DFT results

BaMg2Ag2Ga2 (R-3m, No. 166), In-for-Ga substitution (In(Ga)), 1 out of 8; r²SCAN+D3(BJ); DOS within ~0.4 eV of E_F: 0.493 states/eV per atom
BaCdO2 (Pnma), (001) surface, 6.0 Å film; optB88-vdW; computed E_g: 1.87 eV